Rh on Si's site in alpha-Si3N4 (space group P31c) (on the 6c site with 4 N neighbours at a mean 1.74 Å, with the pure elements as reservoirs) was studied in r²SCAN with HSE06 band edges (remark: not checked against measurements), where its defect formation energy at mid-gap equals 6.71 eV and its energetically most favorable charge state, Fermi level halfway between VBM and CBM equals -1 e.
An In atom (bonded to 6 O at 2.11 to 2.32 Å) in amorphous indium-gallium oxide (2:1 In:Ga) (sample 2, generated by quenching, no defect introduced) was studied in HSE06 on r²SCAN geometries (remark: such values missed their lab check, which had only other elements; a learned potential made the glass), where its nuclear quadrupole interaction constant C_Q(¹¹⁵In) equals -181 MHz.
5 Sn atoms clustered on an α-cristobalite SiO₂(101) surface having 4.9 single surface hydroxyls (one OH per Si) per nm² (lowest in energy among the heaped or upright isomers) was studied in r²SCAN+rVV10, where its shortest Sn-Sn distance in the cluster equals 2.80 Å, its shortest distance to a surface O atom equals 2.97 Å, its net Bader charge of the cluster equals 0.14 e, its Hirshfeld net spin population N↑ − N↓ of the cluster equals 0.0 μ_B and its binding energy of the cluster to the surface, relative to the free cluster in the same frozen geometry (positive if bound) equals 0.65 eV.
Within RPBE-D3//r²SCAN+rVV10, H₂S on the fluorinated (111) surface of bixbyite In₂O₃ carrying 10.1 F atoms per nm² (intact molecule, surface coverage 0.56 nm^-2) (remark: not checked against measurements; one of several forms of this termination; a bond of the surface opens) is found to have an Ead (negative values indicate attraction to the surface) of -0.93 eV.